First-principles data

ordered HfS$_{1.75}$Se$_{0.25}$ (space group P3m1, no. 156) was studied in PET-MAD-S 1.6+D3(BJ) (machine-learned potential), where its elastic stiffness constant C$_{44}$ equals 8.21 GPa and its Poisson's ratio ν$_{H}$ in the Hill approximation equals 0.232. Within PET-OMAD-S (machine-learned potential), Sn2Pb5Si (space group R3m) is found to have an elastic stiffness constant C$_{44}$ of 10.63 GPa, a Poisson's ratio ν$_{H}$ in the Hill approximation of 0.342, a polycrystalline longitudinal elastic wave velocity v$_{l}$ of 2.578 km/s, a transverse sound velocity v$_{t}$ of the polycrystalline aggregate of 1.264 km/s and a θ$_{D}$^el of 127.2 K.